Calculated properties

crystal, space group, case, functional, remark, result
Ti2TaGe, P4/mmm, "(110) facet, slab thickness = 11.7 Å", LDA, -, work function 4.7 eV
CaSnS2, P4/nmm, "(101) facet, slab thickness = 7.6 Å", revTPSS, -, electron affinity χ 3.9 eV
Mg4PtPdGe2, P-6m2, -, PBEsol, without LO-TO splitting, ω_max(Γ) 323 cm⁻¹
Ti2Co, I4/mmm, "(101) facet, slab thickness = 11.3 Å", HSE06, -, electronic density of states near the Fermi level (within about 0.2 eV) 0.497 states/eV per atom; spin polarisation near the Fermi level 17.44 %; maximum spin magnetic moment on a single atom 1.579 Bohr magnetons